Simulation summary

* Ga₄Cr₂Sc (I4/mmm, tetragonal): r²SCAN lattice constant a 6.382 Å, lattice constant c 5.035 Å, density 6.927 g/cm³, mean distance to the nearest neighbour 2.552 Å, shortest distance between two atoms 2.518 Å